MnVSiO4 in Imma, temperature: 300 by Boltzmann equation in r²SCAN+U (remark: without scattering by spins) => mean lattice thermal conductivity in r2SCAN+U at 300 K 14.6 W/(m K), lattice thermal conductivity in its worst direction at 300 K by the Boltzmann equation in r2SCAN+U 12.90 W/(m K), ratio of the best direction's lattice thermal conductivity to the worst's at 300 K by the Boltzmann equation in r2SCAN+U 1.22
Ag₂Zn₂Fe(PO₄)₃ in C2/c, temperature: 300 by Boltzmann equation in r²SCAN+U (remark: without scattering by spins) => mean lattice thermal conductivity in r2SCAN+U at 300 K 1.23 W/(m K), lattice thermal conductivity in its worst direction at 300 K by the Boltzmann equation in r2SCAN+U 0.85 W/(m K), ratio of the best direction's lattice thermal conductivity to the worst's at 300 K by the Boltzmann equation in r2SCAN+U 1.72
Bi₃Ni₂MnO₃(PO₄)₃ in P-1, temperature: 300 by Boltzmann equation in r²SCAN+U (remark: without scattering by spins) => mean lattice thermal conductivity in r2SCAN+U at 300 K 3.00 W/(m K), lattice thermal conductivity in its worst direction at 300 K by the Boltzmann equation in r2SCAN+U 2.36 W/(m K), ratio of the best direction's lattice thermal conductivity to the worst's at 300 K by the Boltzmann equation in r2SCAN+U 1.46
SmBiV₂W₂O₁₂ in P2₁, temperature: 300 by Boltzmann equation in r²SCAN+U (remark: without scattering by spins) => mean lattice thermal conductivity in r2SCAN+U at 300 K 2.58 W/(m K), lattice thermal conductivity in its worst direction at 300 K by the Boltzmann equation in r2SCAN+U 1.99 W/(m K), ratio of the best direction's lattice thermal conductivity to the worst's at 300 K by the Boltzmann equation in r2SCAN+U 1.69
MgMn(BO3)2 in R-3, temperature: 300 by Boltzmann equation in r²SCAN+U (remark: without scattering by spins) => mean lattice thermal conductivity in r2SCAN+U at 300 K 23.0 W/(m K), lattice thermal conductivity in its worst direction at 300 K by the Boltzmann equation in r2SCAN+U 15.27 W/(m K), ratio of the best direction's lattice thermal conductivity to the worst's at 300 K by the Boltzmann equation in r2SCAN+U 1.76
Ni₂SiO₄ in Fd-3m, temperature: 300 by Boltzmann equation in r²SCAN+U (remark: without scattering by spins) => mean lattice thermal conductivity in r2SCAN+U at 300 K 28.2 W/(m K), lattice thermal conductivity in its worst direction at 300 K by the Boltzmann equation in r2SCAN+U 28.15 W/(m K), ratio of the best direction's lattice thermal conductivity to the worst's at 300 K by the Boltzmann equation in r2SCAN+U 1.00
delafossite CuRhO2 in R-3m, temperature: 300 by Boltzmann equation in r²SCAN+U => mean lattice thermal conductivity in r2SCAN+U at 300 K 73.6 W/(m K), lattice thermal conductivity in its worst direction at 300 K by the Boltzmann equation in r2SCAN+U 68.00 W/(m K), ratio of the best direction's lattice thermal conductivity to the worst's at 300 K by the Boltzmann equation in r2SCAN+U 1.12, mean width of the phonons, as a share of their frequency, at 300 K by the Boltzmann equation in r2SCAN+U 0.75 %, share of the lattice thermal conductivity that is tunnelling between modes at 300 K by the Boltzmann equation in r2SCAN+U 0.09 %
NiFeF₄ in Cmmm, temperature: 300 by Boltzmann equation in r²SCAN+U (remark: without scattering by spins) => mean lattice thermal conductivity in r2SCAN+U at 300 K 9.50 W/(m K), lattice thermal conductivity in its worst direction at 300 K by the Boltzmann equation in r2SCAN+U 7.28 W/(m K), ratio of the best direction's lattice thermal conductivity to the worst's at 300 K by the Boltzmann equation in r2SCAN+U 1.82
Mg4NiO5 in R-3m, temperature: 300 by Boltzmann equation in r²SCAN+U (remark: without scattering by spins) => mean lattice thermal conductivity in r2SCAN+U at 300 K 24.1 W/(m K), lattice thermal conductivity in its worst direction at 300 K by the Boltzmann equation in r2SCAN+U 15.61 W/(m K), ratio of the best direction's lattice thermal conductivity to the worst's at 300 K by the Boltzmann equation in r2SCAN+U 1.82
Ti₅V₂O₁₃ in P-1, temperature: 300 by Boltzmann equation in r²SCAN+U (remark: without scattering by spins) => mean lattice thermal conductivity in r2SCAN+U at 300 K 3.82 W/(m K), lattice thermal conductivity in its worst direction at 300 K by the Boltzmann equation in r2SCAN+U 3.43 W/(m K), ratio of the best direction's lattice thermal conductivity to the worst's at 300 K by the Boltzmann equation in r2SCAN+U 1.29
infinite-layer CaCuO₂, temperature: 300 by Boltzmann equation in r²SCAN+U (remark: without scattering by spins) => mean lattice thermal conductivity in r2SCAN+U at 300 K 10.0 W/(m K), lattice thermal conductivity in its worst direction at 300 K by the Boltzmann equation in r2SCAN+U 7.59 W/(m K), ratio of the best direction's lattice thermal conductivity to the worst's at 300 K by the Boltzmann equation in r2SCAN+U 1.48
Ag₂Mg₂Fe(PO₄)₃ in C2/c, temperature: 300 by Boltzmann equation in r²SCAN+U (remark: without scattering by spins) => mean lattice thermal conductivity in r2SCAN+U at 300 K 1.74 W/(m K), lattice thermal conductivity in its worst direction at 300 K by the Boltzmann equation in r2SCAN+U 1.22 W/(m K), ratio of the best direction's lattice thermal conductivity to the worst's at 300 K by the Boltzmann equation in r2SCAN+U 1.73
Ni₃O₄ in Cmmm, temperature: 300 by Boltzmann equation in r²SCAN+U (remark: without scattering by spins) => mean lattice thermal conductivity in r2SCAN+U at 300 K 23.7 W/(m K), lattice thermal conductivity in its worst direction at 300 K by the Boltzmann equation in r2SCAN+U 17.45 W/(m K)
Sr₃WO₆ in P2₁/c, temperature: 300 by Boltzmann equation in r²SCAN+U => mean lattice thermal conductivity in r2SCAN+U at 300 K 1.45 W/(m K), lattice thermal conductivity in its worst direction at 300 K by the Boltzmann equation in r2SCAN+U 1.31 W/(m K), ratio of the best direction's lattice thermal conductivity to the worst's at 300 K by the Boltzmann equation in r2SCAN+U 1.20, mean width of the phonons, as a share of their frequency, in r2SCAN+U at 300 K 4.2 %, share of the lattice thermal conductivity that is tunnelling between modes at 300 K by the Boltzmann equation in r2SCAN+U 37.33 %
FeV₂O₆ in C2/c, temperature: 300 by Boltzmann equation in r²SCAN+U (remark: without scattering by spins) => mean lattice thermal conductivity in r2SCAN+U at 300 K 2.47 W/(m K), lattice thermal conductivity in its worst direction at 300 K by the Boltzmann equation in r2SCAN+U 2.01 W/(m K), ratio of the best direction's lattice thermal conductivity to the worst's at 300 K by the Boltzmann equation in r2SCAN+U 1.68
CuO in P4₂/m, temperature: 300 by Boltzmann equation in r²SCAN+U (remark: without scattering by spins) => mean lattice thermal conductivity in r2SCAN+U at 300 K 24.5 W/(m K), lattice thermal conductivity in its worst direction at 300 K by the Boltzmann equation in r2SCAN+U 23.44 W/(m K), ratio of the best direction's lattice thermal conductivity to the worst's at 300 K by the Boltzmann equation in r2SCAN+U 1.07 [experimental value: CuO (C2/c): thermal conductivity 13.5 W/(m K) (298 K)]